First-principles data

Formula & Symmetry & Method & Remark & Result \\
\hline
Ba₂CuMn₃Sb₃Te & P4/nmm, tetragonal & r²SCAN & - & mean atomic volume 28 Å³ per atom \\
CVZn & P1, triclinic & r²SCAN & the magnetic order is undecided & largest site-resolved magnetic moment 2.47 μB; saturation magnetization 0.00 T; abs((N_↑ − N_↓)/(N_↑ + N_↓)) at EF 2 %; energy change from FM to the most stable non-FM ordering 0.0 meV per magnetic atom \\
FeNaO₃ & Cmcm, orthorhombic & r²SCAN & - & Debye velocity vD 4.54 km/s; maximum sound velocity over all directions 8.97 km/s; slowest speed of sound in any crystal direction 3.43 km/s; characteristic acoustic impedance of the polycrystalline material 31.0 MRayl; κ_min (Cahill, 300 K) 1.46 W m⁻¹ K⁻¹ \\
BiGaO₃ & P6₃/mmc, hexagonal & r²SCAN & - & magnetic moment per atom 0.0 μB/atom \\
rhombohedral perovskite lanthanum aluminate & - & r²SCAN & - & magnetic moment per atom 0.0 μB/atom \\
Bi₂S₅Si & P1̄, triclinic & r²SCAN+rVV10 & - & calculated min. direct gap 1.34 eV \\
Cu₂IrO₄ & Imma, orthorhombic & r²SCAN & - & heat of formation -0.7 eV atom⁻¹ \\
AlNaTe₂ (110) surface & I222, orthorhombic & r²SCAN & - & ionisation energy 4.7 eV \\
GaSnSbSe5 & P21/m & r²SCAN+rVV10 & - & heat of formation -0.5 eV atom⁻¹ \\
RbBaNbO4 & Pnma & r²SCAN & - & heat of formation -2.9 eV atom⁻¹ \\
TiTaBi2 & P4/nmm & r²SCAN+rVV10 & - & calculated band gap 0.0 eV \\
GaNO₄Sn & Pmn2₁, orthorhombic & r²SCAN+rVV10 & - & mass density 5.09 g/cm3; energy relative to competing phases 49 meV atom⁻¹; cohesive energy 4.83 eV atom⁻¹ \\
Y2Ge & I4/mmm & r²SCAN & the magnetic order is undecided & magnetic moment per atom 0.1 μB/atom \\
MoN₅Zr₃ & Cmcm, orthorhombic & r²SCAN & - & mass density 6.88 g/cm3; energy relative to competing phases 54 meV atom⁻¹; cohesive energy 6.66 eV atom⁻¹; total density of states (TDOS) at EF 0.02 per eV per atom \\
bismuth (Bi) & P6₃mc, hexagonal & r²SCAN+rVV10 & - & magnetic moment per atom 0.0 μB/atom \\
F₃InMn & P2₁3, cubic & r²SCANh & - & mean atomic volume 16 Å³ per atom \\